{"compound": "tetragonal ordered Ti₀.₅Hf₂.₅Ta₂", "space_group": "P4/mmm, tetragonal", "method": "PBEsol", "incompressibility [GPa]": 134}
{"compound": "orthorhombic VFeRhPt", "space_group": "Pmmm, orthorhombic", "method": "MACE-MPA-0 (machine-learned potential)", "incompressibility [GPa]": 225}
{"compound": "monoclinic ordered GaSe₀.₅S₀.₅", "space_group": "Cm, monoclinic", "method": "rev-vdW-DF2", "incompressibility [GPa]": 25}
{"compound": "rhombohedral CdSiO₃", "space_group": "R3̄, rhombohedral", "method": "PET-OMat-S (machine-learned potential)", "incompressibility [GPa]": 163}
{"compound": "tetragonal Ir₅Pd", "space_group": "P4/mmm, tetragonal", "method": "r²SCAN", "incompressibility [GPa]": 333}
{"compound": "hexagonal ordered YTe₀.₅S₀.₅", "space_group": "P6₃/mmc, hexagonal", "method": "HSE06", "incompressibility [GPa]": 81}
{"compound": "tetragonal SiSe₂", "space_group": "I4̄2d, tetragonal", "method": "PET-MAD-S 1.6+D3(BJ) (machine-learned potential)", "incompressibility [GPa]": 29}
{"compound": "monoclinic In₃Al₂N₃As₂", "space_group": "Cm, monoclinic", "method": "PET-OMat-S (machine-learned potential)", "incompressibility [GPa]": 90}
{"compound": "rhombohedral Sr₂TeI₂", "space_group": "R3̄m, rhombohedral", "method": "HSE06+D3", "incompressibility [GPa]": 13}
{"compound": "triclinic As₂SnTeSe₄", "space_group": "P1, triclinic", "method": "PET-OMAD-S+D3(BJ) (machine-learned potential)", "incompressibility [GPa]": 22}
{"compound": "tetragonal Sc₂FeAl₄Ga₂", "space_group": "I4/mmm, tetragonal", "system": "with the lattice vectors of Sc₂FeAl₄Si₂", "method": "r²SCAN", "incompressibility [GPa]": 111}
{"compound": "hexagonal TaNi₇", "space_group": "P6̄m2, hexagonal", "method": "MACE-MPA-0 (machine-learned potential)", "incompressibility [GPa]": 204}
{"compound": "monoclinic Ti₄Ni₄GeSi₃", "space_group": "Pm, monoclinic", "method": "PET-OMat-S (machine-learned potential)", "incompressibility [GPa]": 164}
{"compound": "orthorhombic Cs₂AgAuS₂", "space_group": "Ama2, orthorhombic", "method": "PBEsol", "incompressibility [GPa]": 39}
{"compound": "Mo3Ir2Ni", "space_group": "P-6m2", "method": "r²SCAN", "incompressibility [GPa]": 295}
{"compound": "trigonal HfCr₃Al₂C₂", "space_group": "P3m1, trigonal", "method": "PET-OMat-S (machine-learned potential)", "incompressibility [GPa]": 143}
{"compound": "hexagonal Pd₂Sn₃", "space_group": "P6₃/mmc, hexagonal", "method": "HSE06", "incompressibility [GPa]": 100}
{"compound": "orthorhombic ThTlLiSe₃", "space_group": "Cmcm, orthorhombic", "method": "MACE-MPA-0 (machine-learned potential)", "incompressibility [GPa]": 26}
{"compound": "cubic YAuCu₄", "space_group": "F4̄3m, cubic", "method": "PBEsol", "incompressibility [GPa]": 137}
{"compound": "Y2AlInN4", "space_group": "Cmmm", "method": "PET-OMAD-S (machine-learned potential)", "incompressibility [GPa]": 155}
{"compound": "NbW4V5", "space_group": "P4/mmm", "method": "PET-OMat-S (machine-learned potential)", "incompressibility [GPa]": 217}
{"compound": "triclinic CoS₂O₇", "space_group": "P1̄, triclinic", "method": "PET-OMat-S (machine-learned potential)", "incompressibility [GPa]": 38}
{"compound": "Cu3Ga", "space_group": "Pm-3m", "method": "HSE06", "incompressibility [GPa]": 124}
{"compound": "HfRhIn5", "space_group": "P4/mmm", "method": "r²SCAN", "incompressibility [GPa]": 94}
{"compound": "tetragonal ZrPd₅Ga", "space_group": "P4/mmm, tetragonal", "method": "PBEsol", "incompressibility [GPa]": 175}
{"compound": "orthorhombic Cs₄AsI", "space_group": "Imma, orthorhombic", "method": "PET-MAD-S 1.6 (machine-learned potential)", "incompressibility [GPa]": 8}
{"compound": "tetragonal RaAgSF", "space_group": "P4/nmm, tetragonal", "method": "r²SCAN", "incompressibility [GPa]": 56}
{"compound": "orthorhombic Cs₃H₂F", "space_group": "Immm, orthorhombic", "method": "PBEsol", "incompressibility [GPa]": 14}
{"compound": "rhombohedral CdCr₂SnO₆", "space_group": "R3, rhombohedral", "method": "SevenNet-0 (machine-learned potential)", "incompressibility [GPa]": 155}
{"compound": "Sc3PtNi2", "space_group": "P4/mmm", "method": "HSE06", "incompressibility [GPa]": 123}
{"compound": "cubic Sr₂MgSO₆", "space_group": "Fm3̄m, cubic", "method": "PBEsol", "incompressibility [GPa]": 151}
{"compound": "hexagonal Ti₆Ga₂P", "space_group": "P6̄2m, hexagonal", "method": "PET-OMat-S (machine-learned potential)", "incompressibility [GPa]": 128}